DFT results

Within r2SCAN on HSE06 geometries, a pair made of the O vacancy and substitutional Ba on the Hf site in m-hafnia (charge -3, spin 1/2, on the O site with 3 Hf at a mean 2.08 Å, about C1 symmetry, nucleus: Ba with 7 O at 2.39 to 3.08 Å, part of the defect, 3.39 Å from the atom with the most spin) is found to have a Ba-137 NQCC of -122 MHz and a spin density integrated over the atom's Voronoi cell of 0.022 electrons.